HCl-modified AlN(0001) (2.0 HCl adsorbed per nm², top Al initially 75% NH2-capped and 25% NH3-capped), A = 1.00 nm² per surface cell by r2SCAN+rVV10 (remark: a rebuilt layer, which a real surface needn't reach; from a provisional projection; the polar slab has an unscreened field) → arithmetic mean of the H-N ICOHP over added H atoms bonded to 1 N -9.11 eV, mean ICOBI per H–N bond, added H with 1 N neighbors 0.82
F/H-terminated GaN(10-10) (F on every top Ga, H on every top N) with 4.1 HF nm⁻² adsorbed, A = 0.99 nm² per surface cell by r2SCAN+rVV10 (remark: a rebuilt layer, which a real surface needn't reach; from a provisional projection) → arithmetic mean of the H-N ICOHP over added H atoms bonded to 1 N -9.31 eV, mean ICOBI per H–N bond, added H with 1 N neighbors 0.83